- SrCa2WN4 (strontium calcium tungsten nitride) in #31: PET-MAD-S 1.6 (machine-learned potential) isotropic shear modulus μ (Hill approximation) 28.58 GPa, polycrystalline Young's modulus (Hill) 77.09 GPa, VRH Poisson's ratio 0.349, longitudinal sound speed in the polycrystalline material 5.048 km/s, S-wave velocity of the polycrystalline material 2.433 km/s, elastic-constant Debye temperature T_D 313.4 K
- Zr3Pt4As4 (zirconium platinum arsenide) in #121, same cell size and shape as Zr3Pt4Sb4: r2SCAN isotropic shear modulus μ (Hill approximation) 33.31 GPa, polycrystalline Young's modulus (Hill) 86.10 GPa, elastic tensor component C11 100.7 GPa, elastic tensor component C12 55.29 GPa, elastic tensor component C13 52.04 GPa
- Li3AcBi2 in P-3m1: SevenNet-l3i5 (machine-learned potential) isotropic shear modulus μ (Hill approximation) 12.73 GPa, polycrystalline Young's modulus (Hill) 34.22 GPa, elastic tensor component C11 52.35 GPa, elastic tensor component C12 25.52 GPa, elastic tensor component C13 28.21 GPa, elastic tensor component C33 61.48 GPa
- Fr2HfH6 in P-3m1: PBEsol isotropic shear modulus μ (Hill approximation) 9.49 GPa, polycrystalline Young's modulus (Hill) 23.44 GPa, elastic tensor component C11 31.96 GPa, elastic tensor component C12 11.03 GPa, elastic tensor component C13 8.93 GPa
- Ti4CoPd in P4/mmm: MACE-MPA-0 (machine-learned potential) isotropic shear modulus μ (Hill approximation) 46.15 GPa, polycrystalline Young's modulus (Hill) 126.2 GPa, elastic tensor component C11 242.3 GPa, elastic tensor component C12 106.8 GPa, elastic tensor component C13 140.8 GPa, elastic tensor component C33 172.4 GPa
- Cd2SeTe in #115: PET-MAD-S 1.6+D3(BJ) (machine-learned potential) isotropic shear modulus μ (Hill approximation) 13.48 GPa, polycrystalline Young's modulus (Hill) 36.69 GPa, structural energy difference relative to the Pmn21 form 4.13 meV per atom, VRH Poisson's ratio 0.361, longitudinal sound speed in the polycrystalline material 3.293 km/s, S-wave velocity of the polycrystalline material 1.538 km/s
- Co-Cu compound Co3Cu2 in #166: EAM (force field) isotropic shear modulus μ (Hill approximation) 58.21 GPa, polycrystalline Young's modulus (Hill) 154.2 GPa, elastic tensor component C11 254.2 GPa, elastic tensor component C12 109.1 GPa, elastic tensor component C13 83.07 GPa, elastic tensor component C33 263.4 GPa
- Sr2In6Sn in P-3m1: HSE06 isotropic shear modulus μ (Hill approximation) 17.75 GPa, polycrystalline Young's modulus (Hill) 46.21 GPa, elastic tensor component C11 63.86 GPa, elastic tensor component C12 27.05 GPa, elastic tensor component C13 25.87 GPa, elastic tensor component C33 64.14 GPa
- Ba-Ni compound BaNi3 in #166: MACE-MPA-0 (machine-learned potential) isotropic shear modulus μ (Hill approximation) 32.47 GPa, polycrystalline Young's modulus (Hill) 83.98 GPa, elastic tensor component C11 168.4 GPa, elastic tensor component C12 53.48 GPa, elastic tensor component C13 15.13 GPa, elastic tensor component C33 122.2 GPa
- NbHf3CN3 in #38: PET-OMat-S (machine-learned potential) isotropic shear modulus μ (Hill approximation) 146.3 GPa, polycrystalline Young's modulus (Hill) 368.0 GPa, VRH Poisson's ratio 0.258, longitudinal sound speed in the polycrystalline material 6.094 km/s, S-wave velocity of the polycrystalline material 3.480 km/s, elastic-constant Debye temperature T_D 506.8 K
- W-Fe-Zn compound WFe2Zn in #123: PET-OMat-S (machine-learned potential) (remark: doubtful: it relaxed to a cell whose proportions differ from the given one's by over 8%) isotropic shear modulus μ (Hill approximation) 27.99 GPa, polycrystalline Young's modulus (Hill) 78.77 GPa, elastic tensor component C11 268.6 GPa, elastic tensor component C12 117.0 GPa, elastic tensor component C13 140.6 GPa, elastic tensor component C33 125.8 GPa
- Mg-Au-Ag compound Mg2Au3Ag4 in #12: EAM (force field) isotropic shear modulus μ (Hill approximation) 23.25 GPa, polycrystalline Young's modulus (Hill) 64.61 GPa, VRH Poisson's ratio 0.390, longitudinal sound speed in the polycrystalline material 3.397 km/s, S-wave velocity of the polycrystalline material 1.445 km/s, elastic-constant Debye temperature T_D 186.5 K
- TiGeO4 in #65: SevenNet-0 (machine-learned potential) isotropic shear modulus μ (Hill approximation) 106.5 GPa, polycrystalline Young's modulus (Hill) 269.2 GPa, VRH Poisson's ratio 0.264, longitudinal sound speed in the polycrystalline material 8.170 km/s, S-wave velocity of the polycrystalline material 4.623 km/s, elastic-constant Debye temperature T_D 704.6 K
- V-Sn compound VSn in #198, same cell size and shape as VGe: PET-OMat-S (machine-learned potential) isotropic shear modulus μ (Hill approximation) 70.30 GPa, polycrystalline Young's modulus (Hill) 195.3 GPa, elastic tensor component C11 435.2 GPa, elastic tensor component C12 222.4 GPa, elastic tensor component C44 52.95 GPa, VRH Poisson's ratio 0.389
- InSCl in #160: LDA isotropic shear modulus μ (Hill approximation) 8.74 GPa, polycrystalline Young's modulus (Hill) 23.92 GPa, elastic tensor component C11 67.25 GPa, elastic tensor component C12 22.23 GPa, elastic tensor component C13 16.01 GPa
- Fe2Sr2CP2 in #12: PET-OMat-S (machine-learned potential) isotropic shear modulus μ (Hill approximation) 45.00 GPa, polycrystalline Young's modulus (Hill) 112.7 GPa, VRH Poisson's ratio 0.252, longitudinal sound speed in the polycrystalline material 5.271 km/s, S-wave velocity of the polycrystalline material 3.034 km/s, elastic-constant Debye temperature T_D 386.3 K
- Ag8Ga in I4/mmm: GFN1-xTB (tight binding) isotropic shear modulus μ (Hill approximation) 16.85 GPa, polycrystalline Young's modulus (Hill) 47.81 GPa, elastic tensor component C11 118.0 GPa, elastic tensor component C12 80.48 GPa, elastic tensor component C13 92.84 GPa, elastic tensor component C33 112.9 GPa
- ScCu2O4 (scandium copper oxide) in #88: MACE-MPA-0 (machine-learned potential) isotropic shear modulus μ (Hill approximation) 62.15 GPa, polycrystalline Young's modulus (Hill) 166.0 GPa, elastic tensor component C11 256.1 GPa, elastic tensor component C12 123.1 GPa, elastic tensor component C13 108.0 GPa, elastic tensor component C33 330.6 GPa
- CdHg2Zn2S5 (cadmium mercury zinc sulfide) in #160: Stillinger-Weber (force field) isotropic shear modulus μ (Hill approximation) 31.40 GPa, polycrystalline Young's modulus (Hill) 83.44 GPa, elastic tensor component C11 129.6 GPa, elastic tensor component C12 58.33 GPa, elastic tensor component C13 56.45 GPa, elastic tensor component C33 129.8 GPa
- SrRu2S6 (strontium ruthenium sulfide) in #162: PBEsol isotropic shear modulus μ (Hill approximation) 51.15 GPa, polycrystalline Young's modulus (Hill) 131.1 GPa, elastic tensor component C11 185.3 GPa, elastic tensor component C12 101.9 GPa, elastic tensor component C13 58.82 GPa, elastic tensor component C33 126.4 GPa
- Ta-W-Ir-Co compound TaWIr3Co3 in #38: PET-OMat-S (machine-learned potential) isotropic shear modulus μ (Hill approximation) 148.5 GPa, polycrystalline Young's modulus (Hill) 379.1 GPa, VRH Poisson's ratio 0.277, longitudinal sound speed in the polycrystalline material 5.302 km/s, S-wave velocity of the polycrystalline material 2.946 km/s, elastic-constant Debye temperature T_D 409.5 K
- Co3Pt4Cu in P4/mmm: EAM (force field) isotropic shear modulus μ (Hill approximation) 63.16 GPa, polycrystalline Young's modulus (Hill) 173.2 GPa, elastic tensor component C11 328.5 GPa, elastic tensor component C12 156.6 GPa, elastic tensor component C13 202.0 GPa, elastic tensor component C33 249.6 GPa
- Rb3CoH6 (rubidium cobalt hydride) in #225: LDA isotropic shear modulus μ (Hill approximation) 21.63 GPa, polycrystalline Young's modulus (Hill) 53.31 GPa, elastic tensor component C11 63.87 GPa, elastic tensor component C12 17.88 GPa, elastic tensor component C44 20.76 GPa
- Na2TlInCl4 (sodium thallium indium chloride) in #74: PET-MAD-S 1.6 (machine-learned potential) isotropic shear modulus μ (Hill approximation) 10.75 GPa, polycrystalline Young's modulus (Hill) 27.98 GPa, VRH Poisson's ratio 0.301, longitudinal sound speed in the polycrystalline material 3.133 km/s, S-wave velocity of the polycrystalline material 1.671 km/s, elastic-constant Debye temperature T_D 184.5 K
- Co-Pt-Ni-Al compound Co2Pt2Ni3Al7 in #123: MACE-MPA-0 (machine-learned potential) isotropic shear modulus μ (Hill approximation) 64.66 GPa, polycrystalline Young's modulus (Hill) 173.8 GPa, elastic tensor component C11 242.0 GPa, elastic tensor component C12 146.9 GPa, elastic tensor component C13 170.9 GPa, elastic tensor component C33 214.1 GPa
- La3Al15Zr5O37 in Cc: MACE-MPA-0 (machine-learned potential) isotropic shear modulus μ (Hill approximation) 58.51 GPa, polycrystalline Young's modulus (Hill) 151.4 GPa, VRH Poisson's ratio 0.293, longitudinal sound speed in the polycrystalline material 6.674 km/s, S-wave velocity of the polycrystalline material 3.608 km/s, elastic-constant Debye temperature T_D 531.0 K
- YRu2P2 (yttrium ruthenium phosphide) in #129: PET-OMat-S (machine-learned potential) isotropic shear modulus μ (Hill approximation) 38.42 GPa, polycrystalline Young's modulus (Hill) 107.1 GPa, elastic tensor component C11 213.7 GPa, elastic tensor component C12 165.6 GPa, elastic tensor component C13 124.3 GPa, elastic tensor component C33 261.6 GPa
- C12H4N2Se2 in P-1: rVV10 isotropic shear modulus μ (Hill approximation) 4.11 GPa, polycrystalline Young's modulus (Hill) 11.16 GPa, VRH Poisson's ratio 0.356
- W-V compound WV4 in #87: MACE-MPA-0 (machine-learned potential) isotropic shear modulus μ (Hill approximation) 51.67 GPa, polycrystalline Young's modulus (Hill) 143.4 GPa, elastic tensor component C11 294.9 GPa, elastic tensor component C12 187.2 GPa, elastic tensor component C13 153.3 GPa, elastic tensor component C33 333.2 GPa
- BaCa3S4 in P4/mmm: SevenNet-l3i5 (machine-learned potential) isotropic shear modulus μ (Hill approximation) 27.31 GPa, polycrystalline Young's modulus (Hill) 69.00 GPa, elastic tensor component C11 81.61 GPa, elastic tensor component C12 39.05 GPa, elastic tensor component C13 23.31 GPa, elastic tensor component C33 103.2 GPa
- NaHgF3 (sodium mercury fluoride) in #161: PBEsol isotropic shear modulus μ (Hill approximation) 14.33 GPa, polycrystalline Young's modulus (Hill) 38.91 GPa, elastic tensor component C11 75.26 GPa, elastic tensor component C12 47.14 GPa, elastic tensor component C13 35.63 GPa
- As3Te2S2 in #12: PET-MAD-S 1.6 (machine-learned potential) isotropic shear modulus μ (Hill approximation) 8.09 GPa, polycrystalline Young's modulus (Hill) 21.33 GPa, VRH Poisson's ratio 0.319, longitudinal sound speed in the polycrystalline material 2.483 km/s, S-wave velocity of the polycrystalline material 1.281 km/s, elastic-constant Debye temperature T_D 143.8 K